DFT results

| Formula | System | Method | Remark | E<sub>min</sub> of Xe ions to transfer E<sub>d</sub> (any surviving defect) [eV] | Minimum incident electron energy to transfer the threshold displacement energy (any surviving defect) [keV] |
|---|---|---|---|---|---|
| InGaZnO<sub>4</sub> | lattice O atom given an initial recoil energy, layered, Ga/Zn-ordered structure, axes b < a < c, bonded to 3 In and 1 Zn, 182-atom cell at 0 K, kicked along [-0.12 -1 0.98], 48° from pointing at a bonded neighbour, on a line that passes 0.6 Å from the Ga atom 4.5 Å ahead | r2SCAN molecular dynamics | this method missed its lab check in oxides; may be off, as a trajectory didn't conserve energy well; from the kinematics of one head-on collision with a free atom | 38.7 | 99.7 |
| Si3N4 | recoiling N atom, β-Si3N4 structure, on a threefold axis, bonded to 3 Si, 182-atom cell at 0 K, kicked about 3° off the line of one of its bonds, towards that neighbour, 3° from pointing at a bonded neighbour, 87° from the c axis, on a line that passes 0.1 Å from the Si atom 1.7 Å ahead | r2SCAN molecular dynamics | not checked against measurements; a lower window of damage may have been missed; from the kinematics of one head-on collision with a free atom | 141 | 252 |